Calculations on Sc2Pt3CuSi4 in P-4m2 with r2SCAN yield a volume per atom of 15.9 Å3/atom.
With r2SCAN, we obtain for Y8Ru3Au2 in Cmmm an optical absorption per unit volume of a small spherical particle in water between 400 and 700 nm of 21 μm²/μm³ and an optical absorption per unit volume of a small spherical particle in water between 700 and 1350 nm of 7.3 μm²/μm³.
Calculations on Cs2SnAs2 in Ibam, #72 with r²SCAN+rVV10 yield an electron density-of-states effective mass of 3.5 m_0, a Nc at 300 K of 1.6e+20 per cm³, an energy separation to the next conduction band of 0.01 eV, a hole mass of 1.1 m_0, a density of states effective mass of holes of 1.1 m_0 and a 300 K effective density of valence-band states NV of 2.8e+19 per cm³.
With r2SCAN, we obtain for Mg6Au5Ge in Cmmm, #65 a mean Bader atomic volume of magnesium of 5.8 Å³, a mean Bader atomic volume of gold of 29.9 Å³ and a mean Bader atomic volume of germanium of 28.1 Å³.
Calculations on NiRhTe4 in P2/m, #10 with r²SCAN+rVV10 yield a volume per atom of 23.4 Å3/atom.
With r2SCAN, we obtain for Ca6Pd5 in Immm, #71 a resistivity × MFP, worst axis of 25.7 ×10⁻¹⁶ Ω m².
With r2SCAN, we obtain for SrNiIrZn in R3m a density of states at the Fermi level with spin-orbit coupling of 0.55 per eV per atom.
Calculations on Ag2MgF4 in I4/mmm, #139 with r²SCAN shifted to the HSE06 gap yield an index of refraction at 589 nm for light polarized perpendicular to the c-axis of 1.66 and a refractive index along the c axis at 589 nm of 1.63.
With r²SCAN+rVV10, we obtain for C9H20N2O4 in P21, #4 a C 2p orbital occupancy per atom of 2.7, a centre of gravity of the occupied C 2p states with respect to the top of the valence band of -4.43 eV, a H 1s orbital occupancy per atom of 0.6, a centre of gravity of the occupied H 1s states with respect to the top of the valence band of -5.10 eV, an O 2p orbital occupancy per atom of 4.7 and a centre of gravity of the occupied O 2p states with respect to the top of the valence band of -2.35 eV.
With r2SCAN, we obtain for Ta14AuS2 in R-3, #148 an avg. Bader charge (Ta) of 0.37 e, an avg. Bader charge (Au) of -1.87 e and an avg. Bader charge (S) of -1.64 e.
With r²SCAN+rVV10, we obtain for Na4USe5 in I4/m, #87 a Vzz at the Na nucleus of 0.58 ×10²¹ V/m², a Na quadrupolar asymmetry parameter ηQ of 0.11, a Na quadrupolar coupling constant CQ (absolute value) of 1.47 MHz and a position of the highest-frequency peak in the sodium NQR spectrum of 0.735 MHz.
With r2SCAN, we obtain for Mg14MnGa in Amm2, #38 a dNN(Mg–Ga) of 3.00 angstrom, a dNN(Mg–Mn) of 3.00 angstrom and a nearest-neighbour Mg–Mg distance of 3.04 angstrom.
Calculations on Sr2Pd6Ge in C2/m with r2SCAN yield a Pd 4d orbital occupancy per atom of 9.5, a barycentre of the filled part of the Pd 4d band referenced to the Fermi energy of -2.75 eV, a Ge 4s orbital occupancy per atom of 1.5, a barycentre of the filled part of the Ge 4s band referenced to the Fermi energy of -9.27 eV, a Ge 4p orbital occupancy per atom of 2.8 and a barycentre of the filled part of the Ge 4p band referenced to the Fermi energy of -3.81 eV.
Calculations on C14H12Br2N2Pb in C2/c, #15 with r²SCAN+rVV10 shifted to the HSE06 gap yield a refractive index n for 589 nm light polarised at 22° to the c axis of 1.80, a nb(589 nm) of 2.07 and a n (λ = 589 nm, E at 44° to a) of 2.21.
Calculations on Eu2AgGa7 in P-4m2, #115 with r2SCAN yield a Ga 4s orbital occupancy per atom of 1.0, a barycentre of the filled part of the Ga 4s band referenced to the Fermi energy of -6.81 eV, a Ga 4p orbital occupancy per atom of 2.1 and a barycentre of the filled part of the Ga 4p band referenced to the Fermi energy of -3.42 eV.
Calculations on SrMn2As2 in I4/mmm with r2SCAN yield an electron density-of-states effective mass of 1.3 m_0, a Nc at 300 K of 3.8e+19 per cm³, an energy of the next same-spin conduction band above the lowest conduction band of 0.43 eV, a hole mass of 0.89 m_0, a density of states effective mass of holes of 2.2 m_0 and a 300 K effective density of valence-band states NV of 8.1e+19 per cm³.
With r²SCAN+rVV10, we obtain for CsAgYCl6 in C2 an electron density-of-states effective mass of 13 m_0, a Nc at 300 K of 1.1e+21 per cm³, an energy of the next same-spin conduction band above the lowest conduction band of 4.14 eV, a hole mass of 8.6 m_0, a density of states effective mass of holes of 6.9 m_0 and a 300 K effective density of valence-band states NV of 4.5e+20 per cm³.
Calculations on Sr3Zn3Ga8 in Immm, #71 with r2SCAN yield a ħω_p (intraband, unscreened) of 4.00 eV, a minimum principal-axis bare plasma energy ħω_p,min of 3.01 eV, a lowest plasmon energy of 12.89 eV, a −ε1/ε2 at 633 nm of 0.11, a solar energy absorption of an opaque layer of 35 % and a luminous transmittance of a 10 nm thick film of 15 %.
Calculations on Ca2Cu5Zn5 in Pmmm, #47 with r2SCAN yield an optical absorption per unit volume of a small spherical particle in water between 400 and 700 nm of 34 μm²/μm³ and an optical absorption per unit volume of a small spherical particle in water between 700 and 1350 nm of 2.0 μm²/μm³.
With r2SCAN, we obtain for CaMnIrSi2 in I-4m2, #119 a dNN(Ir–Si) of 2.41 angstrom, a dNN(Mn–Si) of 2.41 angstrom and a dNN(Ca–Si) of 3.08 angstrom.
Calculations on TaCu2Zn in P4/mmm, #123 with r2SCAN yield an imaginary part of the interband dielectric function at 3 eV of 16 and an imaginary part of the interband dielectric function at 5 eV of 8.6.
Calculations on SrPd4In6 in I-42m, #121 with r2SCAN yield a volume per atom of 22.5 Å3/atom.
With HSE06, we obtain for Ag2Co2US6 in C2/m, #12 a calculated smallest direct band-gap energy Eg,dir of 0.54 eV.
With r2SCAN, we obtain for CaY2Ir2 in P4/mbm a dNN(Y–Ir) of 2.94 angstrom and a dNN(Ca–Ir) of 3.03 angstrom.
Calculations on Ti5AuSb3 in P63/mcm, #193 with r2SCAN yield a CIELAB lightness L* of 72, an a* of 2, a CIELAB b* of 5 and a C*ab of 6.
With r2SCAN, we obtain for Ba3Pt7Ag2 in R-3m, #166 an optical absorption per unit volume of a small spherical particle in water between 400 and 700 nm of 16 μm²/μm³ and an optical absorption per unit volume of a small spherical particle in water between 700 and 1350 nm of 3.6 μm²/μm³.
With r2SCAN, we obtain for YCo5P3 in Pnma (remark: metallic, and in good metals electrons carry most of the heat) a ratio of bulk modulus to shear modulus of 1.68, a longitudinal speed of sound of 6.96 km/s, a vt of 4.01 km/s, a Debye-averaged speed of sound of 4.45 km/s, a ΘD of 578 K and a glass limit of κ_lat of 1.6 W/m·K.
With r2SCAN, we obtain for Co8Pt in I4/mmm, #139 an incompressibility of 202 GPa.
With r²SCAN+rVV10, we obtain for Sr4Sb3 in I-43d, #220 a ΔEf of -1.23 eV per atom.
Calculations on MgCd2I6 in C2/m, #12 with r²SCAN+rVV10 yield a ΔEf of -0.88 eV per atom.
With HSE06, we obtain for Sr3HgBr8 in R-3m, #166 a calculated bandgap energy of 2.78 eV.
With r²SCAN+rVV10, we obtain for C12H14O6 in P21/c, #14 a hull distance of 189 meV/atom, a cohesive energy (E_coh) of 4.88 eV per atom and a density of 1.54 g/cc.